Crystal  Symmetry  System  Theory  Remark  Δρ⊥/ρ0 (orbital, averaged over three axes, Bλ = 100 T·nm) [%]  Δρ⊥/ρ0 (orbital, averaged over three axes, Bλ = 1000 T·nm) [%]  Orbital Δρ/ρ (B ∥ I, three-axis average, Bℓ = 100 T nm) [%]  Orbital Δρ/ρ (B ∥ I, three-axis average, Bℓ = 1000 T nm) [%]
CaPtCd  Pnma  r2SCAN structure, axes b < a < c  HSE06 + Boltzmann transport with a constant mean free path  not checked against measurements  2.9  54  1.4  21